Simulation summary

1. tetragonal MoTc2Si (#123): PBEsol ΔH_f -0.29 eV/atom
2. trigonal Mn3Ni2Cu (#164): r2SCAN ΔH_f -0.18 eV/atom
3. orthorhombic ordered AgIn0.5Al0.5Te2 (#31): r2SCAN ΔH_f -0.40 eV/atom
4. MgThV2O8 (P21): r2SCAN+U ΔH_f -2.95 eV/atom
5. monoclinic Tl2CuCdScTe4 (#8): r2SCAN ΔH_f -0.68 eV/atom
6. monoclinic Lu3Se4 (#12): r2SCAN+rVV10 ΔH_f -2.05 eV/atom
7. Lu4HfGe2O12 (P-1): HSE06 ΔH_f -3.01 eV/atom
8. HfZrRuTe (P4/nmm): r2SCAN ΔH_f -0.40 eV/atom
9. cubic KMoO3 (#221): r2SCAN+rVV10 ΔH_f -2.29 eV/atom
10. trigonal Sb8Te9 (#164): rev-vdW-DF2 ΔH_f -0.10 eV/atom
11. tetragonal ordered Sn0.75Ge0.25 (#122): r2SCAN ΔH_f 0.02 eV/atom
12. Li3Mn3Sn2 (P4mm): r2SCAN ΔH_f -0.21 eV/atom
13. tetragonal RuGa3 (#136): r2SCAN ΔH_f -0.40 eV/atom
14. B19 Mg0.5Cd0.5: revTPSS ΔH_f -0.10 eV/atom; vs observed: formation enthalpy -16.7 kJ/mol for MgCd (298 K)
15. half-Heusler LuPtSb (#216): r2SCAN+rVV10 ΔH_f -1.30 eV/atom
16. rhombohedral LiMgZnNb4N7 (#160): r2SCAN ΔH_f -1.00 eV/atom
17. orthorhombic K2Li2Ba4Ag4Po3Te9 (#44): r2SCAN+rVV10 ΔH_f -1.08 eV/atom
18. ScNb4C4H (I4/m): r2SCAN ΔH_f -0.71 eV/atom
19. orthorhombic ScIrSi (#62): r2SCAN ΔH_f -1.23 eV/atom
20. cubic MgZr6S8 (#225): r2SCAN ΔH_f -1.64 eV/atom
21. rhombohedral Ag3Cd5Ga9Te20 (#146): r2SCAN+rVV10 ΔH_f -0.35 eV/atom
22. α-RuP4 (#14): r2SCAN ΔH_f -0.51 eV/atom
23. cubic Mn2CoPd (#225): r2SCAN ΔH_f -0.24 eV/atom
24. trigonal CaGe2S2 (#164): r2SCAN+rVV10 ΔH_f -1.10 eV/atom